DFT results

r2SCAN meta-GGA predicts that rhombohedral Al3Pd4Mn (space group R-3m) has a Mn magnetic moment of 4.12 μB.
r²SCAN+rVV10 gives NaCeSeS (space group R3m) a zz component of the Na electric-field-gradient tensor in its principal axis system of 0.014 ×10²¹ V/m², a sodium electric field gradient (EFG) asymmetry parameter of 0.00, a Na quadrupolar coupling magnitude of 0.036 MHz, a max. NQR freq. (Na) of 0.018 MHz, a zz component of the Se electric-field-gradient tensor in its principal axis system of 0.74 ×10²¹ V/m² and a selenium electric field gradient (EFG) asymmetry parameter of 0.00.
r²SCAN shifted to the HSE06 gap gives trigonal NpAcYO6 (space group P-31c) an ordinary refractive index at 589 nm of 2.05 and a refractive index nc at 589 nm of 1.93.
r2SCAN meta-GGA gives monoclinic TlP2IO8 (space group C2/m) an electron density-of-states effective mass of 4.6 m_0, an effective conduction band density of states (300 K) of 2.5e+20 per cm³, a CB1–CB2 separation of 0.45 eV, a hole eff. mass of 1.7 m_0, a valence band DOS mass of 3.2 m_0 and an effective DOS Nv (T = 300 K) of 1.4e+20 per cm³.
r²SCAN+rVV10 gives trigonal Ta2AgS4 (space group P3m1) an Ag 4d PDOS at EF (states/eV/Ag atom) of 0.020, a Ta 5d PDOS at EF (states/eV/Ta atom) of 0.90 and a S 3p PDOS at EF (states/eV/S atom) of 0.12.
r2SCAN meta-GGA predicts that tetragonal AlCo2FeC (space group P4/mmm) has an average QTAIM atomic volume of Fe of 12.1 Å³, an average QTAIM atomic volume of Co of 12.2 Å³, an average QTAIM atomic volume of Al of 7.4 Å³ and an average QTAIM atomic volume of C of 7.9 Å³.
r2SCAN meta-GGA predicts that tetragonal Ga2ZnRuLa (space group P4/mmm) has a bulk modulus B0 of 98 GPa.
r2SCAN meta-GGA predicts that tetragonal AgPd5Se (space group P4/mmm) (remark: metallic, and in good metals electrons carry most of the heat) has an electronic part of the thermal conductivity at 300 K derived from the electrical resistivity via the W–F law of 59 W/(m·K), a bulk/shear modulus ratio of 3.46, a vl of 4.40 km s⁻¹, a transverse elastic wave velocity vt of 2.01 km s⁻¹, a mean acoustic wave velocity of 2.26 km s⁻¹, a Debye characteristic temperature of 266 K and a minimum lattice contribution to the thermal conductivity of 0.73 W/(m·K).
r²SCAN+rVV10 gives orthorhombic Al4BaTe7 (space group Pmn21) an E_hull of 33 meV atom⁻¹, a cohesive energy per atom of 3.70 eV/atom, a mass per unit volume of 4.73 g/cm³ and a spin-orbit-corrected formation energy per atom of -0.796 eV/atom.
r²SCAN+U+rVV10 gives orthorhombic V3O7 (space group Pmmn) a bulk modulus B0 of 74 GPa.
r2SCAN meta-GGA gives LaYAg (space group Cmcm) a lightness in the CIE L*a*b* color space of 80, an a* coordinate in CIELAB color space of -1, a CIELAB yellow-blue coordinate b* of 1 and a CIELAB chroma C* of 1.
r²SCAN+rVV10 predicts that trigonal ScBaTlCl6 (space group P-31c) has a zz component of the Tl electric-field-gradient tensor in its principal axis system of 4.76 ×10²¹ V/m², a thallium electric field gradient (EFG) asymmetry parameter of 0.00, a zz component of the Ba electric-field-gradient tensor in its principal axis system of 7.98 ×10²¹ V/m², a barium electric field gradient (EFG) asymmetry parameter of 0.00, a Ba quadrupolar coupling magnitude of 45.5 MHz and a max. NQR freq. (Ba) of 22.8 MHz.